Zr2Ti2CrN5 in Immm, (0 1 0) surface plane, 6.5 Å film | GGA-PBEsol | γ_surf 1.4 J/m2
ZrTiSi4 in Amm2, (0 1 0) surface plane, 7.1 Å film | optB88-vdW (remark: doubtful: it includes the strain energy of another functional's geometry) | γ_surf 2.0 J/m2
niobium nitride in I41md, (1 1 0) surface plane, 4.1 Å film | GGA-PBE | γ_surf 2.6 J/m2
TaWGe2Si2 in Amm2, (010) surface, 7.0 Å film | PET-MAD-S 1.6 (machine-learned potential) | γ_surf 1.9 J/m2
MgZn2O3 in P3m1, (11-20) surface plane, 8.0 Å film | GGA-PBE (remark: doubtful: it includes the strain energy of another functional's geometry) | γ_surf 1.1 J/m2
Nb4Ta2C3 in C2/m, (1 0 0) surface plane, 8.1 Å film | r²SCAN | γ_surf 3.7 J/m2
TaW in P2/m, (0 1 0) surface plane, 11.3 Å film | rev-vdW-DF2 (remark: doubtful: it includes the strain energy of another functional's geometry) | γ_surf 3.2 J/m2
SrPd2Ge2 in I4/mmm, (1 0 0) surface plane, 6.6 Å film | PET-OMAD-S (machine-learned potential) | γ_surf 0.9 J/m2
Hf2ZrTi2N5 in I4/mmm, (1 1 0) surface plane, 8.8 Å film | GGA-PBEsol | γ_surf 1.6 J/m2
α-lithium gallate in R-3m, (11-20) surface plane, 8.7 Å film | WC (remark: doubtful: it includes the strain energy of another functional's geometry) | γ_surf 1.8 J/m2
monoclinic cobalt monogermanide in C2/m, (1 0 0) surface plane, 5.7 Å film | GGA-PBE (remark: doubtful: it includes the strain energy of another functional's geometry) | γ_surf 1.7 J/m2
2H-aluminum phosphide, (10-10) surface plane, 10.0 Å film | PET-OMat-S (machine-learned potential) | γ_surf 0.8 J/m2